Computed values

compound & symmetry & system & functional & remark & result \\
\hline
ScRh$_{4}$ & C2/m & - & PBEsol & - & density of states within about 0.4 eV of the Fermi energy 1.038 states/eV per atom \\
TiMo$_{3}$S$_{4}$Se$_{2}$Te$_{2}$ & Cm & - & r²SCAN+D3(BJ) & - & density of states within about 0.4 eV of the Fermi energy 0.424 states/eV per atom \\
MgScNi & P4/mmm & neutral O interstitial, 24-atom cell, from the pure elements & r2SCAN & - & ΔE$_{f}$ -4.40 eV \\
BeCdSSe & P3m1 & - & PET-OMAD-S (machine-learned potential) & - & volume 20.6 Å3/atom \\
La$_{3}$Au$_{3}$AlGa$_{5}$ & Cm & - & PBEsol & - & density of states within about 0.4 eV of the Fermi energy 0.479 states/eV per atom; enthalpy of mixing ΔH$_{mix}$ from the R$\bar{3}$m end members LaAuGa$_{2}$ and LaAuAl$_{2}$ 0.746 meV per atom \\
RhPd & P$\bar{3}$m1 & - & TM & doubtful: it includes the strain energy of another functional's geometry & ΔH$_{f}$ 0.08 eV atom⁻¹ \\
chalcopyrite CuBS$_{2}$ & - & Co$_{B}$ defect, substituted fraction x = 1/10 & PBEsol & - & M$_{tot}$ per cell 2 μ_B; largest local spin magnetic moment μ$_{spin}$ 1.451 μ_B \\
U$_{2}$N$_{3}$(0001) surface & P$\bar{3}$m1 & film 11.3 angstroms in thickness & PBEsol & - & total magnetic moment per atom 0.60 Bohr magnetons per atom \\
HfFeNiSi2 & I-4m2 & Sb substituting for Si, 1 in 10 & HISS & - & density of states within about 0.4 eV of the Fermi energy 0.280 states/eV per atom \\
In$_{3}$PAs$_{2}$(100) surface & I$\bar{4}$m2 & film 8.5 angstroms in thickness & PBEsol & - & ionization energy 4.99 eV \\
Mg$_{3}$HgTe$_{4}$ & P$\bar{4}$3m & - & WC & - & compression modulus 39 GPa \\
WMoS3Se & - & neutral Se vacancy in a sheet, 36-atom cell & PBEsol & doubtful & CBM depth below vacuum 4.70 eV \\
Sc$_{3}$RuCo$_{2}$Sn$_{3}$ & P$\bar{6}$2m & - & PBEsol & - & minimum optical phonon frequency ω$_{min}$ at the Γ point (imaginary modes negative) 78.92 cm⁻¹ \\
TiCoSi & P$\bar{6}$2m & - & HSE12 & - & density of states within about 0.4 eV of the Fermi energy 0.277 states/eV per atom \\
W2FeB2 & P4/mbm & - & HSE06 & - & density of states within about 0.4 eV of the Fermi energy 0.323 states/eV per atom; spin polarization near the Fermi level 16.80 %; largest local spin magnetic moment μ$_{spin}$ 2.641 μ_B \\
beta-BiI & - & Se$_{I}$ defect (site 2 of 2), substituted fraction x = 1/12 & rev-vdW-DF2 & doubtful & substitution energy E$_{sub}$ 0.95 eV \\
V$_{5}$GaAl$_{2}$(100) surface & I4/mmm & film 3.7 angstroms in thickness & BEEF-vdW & - & calculated electronic band gap 0.00 eV \\
Hg2Zn3S5 & Imm2 & (010) surface, 9.9 Å film & HSE06 & - & mean nearest-neighbor separation 2.371 Å; geometric slab thickness excluding atomic radii 8.030 Å; minimum atomic pair distance r$_{min}$ 2.331 Å \\
Ti$_{3}$W$_{3}$Al$_{2}$C$_{4}$ & P3m1 & Mo$_{Ti}$ defect (site 3 of 3), 16.7% Mo doping & PBEsol+DMFT & - & highest long-lived on-site d-electron moment in the paramagnetic (PM) phase 0.093 μ_B; max. instantaneous d moment 1.724 μ_B \\
Au$_{4}$Ag$_{5}$In & C2/m & - & r2SCAN & - & minimum atomic pair distance r$_{min}$ 2.869 Å \\
Ge2Sb4S3Te5 & Cm & Br substituting for S (site 1 of 3), 1 in 9 & PET-OMAD-S (machine-learned potential) & doubtful: it includes the strain energy of another functional's geometry & substitution energy E$_{sub}$ 0.14 eV \\
Sr$_{2}$Ag$_{6}$Sn & P$\bar{3}$m1 & - & HSE06 & - & calculated electronic band gap 0.00 eV \\
MgSnGe$_{2}$O$_{6}$ & R3 & two-dimensional crystal, layer number N = 1 & HISS & - & calculated electronic band gap 5.14 eV \\
ZrGeSeTe$_{3}$ & Cmc2$_{1}$ & two-dimensional crystal, layer count 2 & LDA & - & directionally averaged hole effective mass (harmonic mean) 0.718 m0 \\